{"formula": "LaNi2SiGe", "sg": "I4mm", "xc": "SevenNet-0 (machine-learned potential)", "min. optical phonon freq. at Γ (imag. as negative) [1/cm]": 74.97}
{"formula": "GeBiSbSe4", "sg": "R3m", "xc": "LDA", "min. optical phonon freq. at Γ (imag. as negative) [1/cm]": 43.00}
{"formula": "Sb4SSeTe4", "sg": "Cm", "xc": "PET-MAD-S 1.6+D3(BJ) (machine-learned potential)", "min. optical phonon freq. at Γ (imag. as negative) [1/cm]": 35.08}
{"formula": "Co2NiCu", "sg": "I4/mmm", "xc": "EAM (force field)", "min. optical phonon freq. at Γ (imag. as negative) [1/cm]": 199.1}
{"formula": "ordered Sn0.5Ge0.25Si0.25", "sg": "R3m", "xc": "PET-OMAD-S (machine-learned potential)", "min. optical phonon freq. at Γ (imag. as negative) [1/cm]": 40.55}
{"formula": "InScZnO4", "sg": "R3m", "xc": "MACE-MPA-0 (machine-learned potential)", "min. optical phonon freq. at Γ (imag. as negative) [1/cm]": 77.66}
{"formula": "Ta2RuCo", "sg": "P4/mmm", "xc": "GGA-PBEsol", "remark": "not the ground state", "min. optical phonon freq. at Γ (imag. as negative) [1/cm]": -37.37}
{"formula": "LiO4I", "sg": "I41/a", "xc": "MACE-MPA-0+D3(BJ) (machine-learned potential)", "remark": "doubtful: it relaxed to a cell whose proportions differ from the given one's by over 8%", "min. optical phonon freq. at Γ (imag. as negative) [1/cm]": 85.97}
{"formula": "TiCoCu2", "sg": "Pmmm", "xc": "MACE-MPA-0 (machine-learned potential)", "min. optical phonon freq. at Γ (imag. as negative) [1/cm]": 87.21}
{"formula": "WGeSi", "sg": "I4mm", "xc": "GGA-PBEsol", "min. optical phonon freq. at Γ (imag. as negative) [1/cm]": 188.2}
{"formula": "ordered In0.8Ga0.2As", "sg": "R3m", "xc": "GGA-PBEsol", "min. optical phonon freq. at Γ (imag. as negative) [1/cm]": 31.82}
{"formula": "kesterite Ag2ZnSiSe4", "xc": "GGA-PBE", "min. optical phonon freq. at Γ (imag. as negative) [1/cm]": 25.44}
{"formula": "BaFe2PAs", "sg": "I4mm", "xc": "PET-OMat-S (machine-learned potential)", "min. optical phonon freq. at Γ (imag. as negative) [1/cm]": 89.07}
{"formula": "In2TeSe", "sg": "R3m", "xc": "PET-OMat-S+D3(BJ) (machine-learned potential)", "min. optical phonon freq. at Γ (imag. as negative) [1/cm]": 33.39}
{"formula": "CdGeCl6", "sg": "R3", "xc": "SevenNet-l3i5+D3(BJ) (machine-learned potential)", "min. optical phonon freq. at Γ (imag. as negative) [1/cm]": 48.16}
{"formula": "ordered Mg0.8Zn0.2O", "sg": "Immm", "xc": "GGA-PBEsol", "min. optical phonon freq. at Γ (imag. as negative) [1/cm]": 135.5, "one-third of the trace of the high-frequency dielectric tensor": 3.532, "long-wavelength index of refraction (isotropic average)": 1.879}